## BiVO(PO4) (P-1)
HSE06 results
calculated lowest direct bandgap: 2.17 eV
calculated band gap in the presence of spin-orbit coupling: 1.84 eV

## Rb3Nb2AsSe11 (Cc)
r²SCAN+rVV10 results
calculated lowest direct bandgap: 1.50 eV

## cubic MgHfIrAl (F-43m, No. 216)
HSE06 results
calculated lowest direct bandgap: 1.94 eV
calculated band gap in the presence of spin-orbit coupling: 1.52 eV
calculated direct gap Eg,dir with spin-orbit coupling included: 1.87 eV

## rhombohedral Zn2P2Se6 (R-3, No. 148)
GW (G0W0 from r²SCAN) results
calculated lowest direct bandgap: 2.72 eV
Z_VBM: 0.77
quasiparticle residue at the bottom of the conduction band: 0.79
calculated band gap in the presence of spin-orbit coupling: 2.45 eV
calculated direct gap Eg,dir with spin-orbit coupling included: 2.63 eV